DFT (r2SCAN) run on YbCdGe (P-62m, no. 189) finished: computed electronic band gap = 0.0 eV
hybrid DFT (HSE06) run on CaAu₂SnGe (P4/nmm, no. 129) finished: computed electronic band gap = 0.0 eV
r²SCAN+rVV10 run on Rb₃Y₂BiSe₆ (C2/m, no. 12) finished: computed electronic band gap = 2.8 eV
DFT (r2SCAN) run on NaCaTlSn (F-43m, no. 216) finished: computed electronic band gap = 0.2 eV
r²SCAN+rVV10 run on Rb2HgPdBr6 (I4/mmm) finished: computed electronic band gap = 0.8 eV
DFT (r2SCAN) run on Sc₂FeAl₄Si₂ (I4/mmm, no. 139) finished: computed electronic band gap = 0.0 eV
hybrid DFT (HSE06) run on Ti2CCl2 (R-3m) finished: computed electronic band gap = 0.0 eV
hybrid DFT (HSE06) run on NaCuAl₂Se₄ (I-42m, no. 121) finished: computed electronic band gap = 2.2 eV
hybrid DFT (HSE06) run on GaPH₄Cl₄ (I4₁/a, no. 88) finished: computed electronic band gap = 5.9 eV
hybrid DFT (HSE06) run on KLa2PtO5 (P4/mbm) finished: computed electronic band gap = 1.3 eV
hybrid DFT (HSE06) run on Na₄CuTeO₆ (C2/c, no. 15) finished: computed electronic band gap = 3.7 eV
hybrid DFT (HSE06) run on IrPS (Pca2₁, no. 29) finished: computed electronic band gap = 2.6 eV
hybrid DFT (HSE06) run on KMg₂AlF₈ (C2/m, no. 12) finished: computed electronic band gap = 8.8 eV
DFT (r2SCAN) run on RbGa₂P₅O₁₆ (Pc, no. 7) finished: computed electronic band gap = 5.5 eV
DFT (r2SCAN) run on La4Ni3Pd (Pmm2) finished: computed electronic band gap = 0.0 eV
hybrid DFT (HSE06) run on LiTlSnBr₆ (P-31c, no. 163) finished: computed electronic band gap = 2.2 eV
hybrid DFT (HSE06) run on NiTcF₆ (R-3, no. 148) finished: computed electronic band gap = 4.2 eV
hybrid DFT (HSE06) run on Ra₂H₃Cl (P-3m1, no. 164) finished: computed electronic band gap = 3.3 eV
hybrid DFT (HSE06) run on C₁₃H₁₅NO₃ (Cc, no. 9) finished: computed electronic band gap = 4.8 eV
GW (G0W0 from r²SCAN) run on AgC₆F₅ (pentafluorophenylsilver) (Cmcm, no. 63) finished: computed electronic band gap = 4.8 eV
DFT (r2SCAN) run on Zn₈Ga₂Al (C2/m, no. 12) finished: computed electronic band gap = 0.0 eV
hybrid DFT (HSE06) run on Rb₂TcI₅Br (I4mm, no. 107) finished: computed electronic band gap = 1.8 eV
DFT (r2SCAN) run on Ni₃Pt₁₂Al (P4/mmm, no. 123) finished: computed electronic band gap = 0.0 eV
hybrid DFT (HSE06) run on Ag₂HfF₇ (C2/c, no. 15) finished: computed electronic band gap = 0.8 eV